DFT results

rhombohedral Mg2TiSiO6 in No. 146
functional: MACE-MPA-0 (machine-learned potential)
ΔEf: -2.96 eV per atom

monoclinic Y4AsO4Cl in No. 10
functional: MACE-MPA-0 (machine-learned potential)
ΔEf: -3.07 eV per atom

MnFePt3Ni3 in P-4m2
functional: vdW-DF2
ΔEf: -0.24 eV per atom

trigonal PtHf4C4Sn in No. 156
functional: DFT (PBEsol)
ΔEf: -0.12 eV per atom

tetragonal indium orthovanadate (InVO4) in No. 113
functional: DFT (PBEsol)
ΔEf: -1.92 eV per atom

Ba3HfPb2O9 in P4/mmm
functional: SevenNet-l3i5 (machine-learned potential)
ΔEf: -2.25 eV per atom

trigonal yttrium aluminum nitride (YAlN2) in No. 156
functional: DFT (PBE)
ΔEf: -1.21 eV per atom

orthorhombic ordered W0.5Mo0.5Si2 in No. 65
functional: RPBE
remark: doubtful: it includes the strain energy of another functional's geometry
ΔEf: -0.38 eV per atom

tetragonal CsBr2F in No. 123
functional: DFT-LDA
ΔEf: -1.69 eV per atom

SnGeBi2Te5 in R3m
functional: rev-vdW-DF2
ΔEf: -0.19 eV per atom

half-Heusler VNiSb
functional: SevenNet-l3i5 (machine-learned potential)
ΔEf: -0.12 eV per atom

Tm3Mn3Sb4 in Fdd2
functional: DFT (PBE)
ΔEf: -0.36 eV per atom

tetragonal Mg2InPO2 in No. 139
functional: DFT (PBEsol)
ΔEf: -1.60 eV per atom

MnNbAs2 in P-3m1
functional: PET-OMat-S (machine-learned potential)
ΔEf: -0.40 eV per atom

orthorhombic lead titanium tin oxide (Pb2TiSnO6) in No. 38
functional: MACE-MPA-0+D3(BJ) (machine-learned potential)
ΔEf: -2.06 eV per atom

wurtzite indium(III) nitride in No. 186
functional: PET-OMAD-S (machine-learned potential)
ΔEf: -0.02 eV per atom
lab value: formation enthalpy = -4.8 kcal/mol, or -0.104 eV/atom (298 K)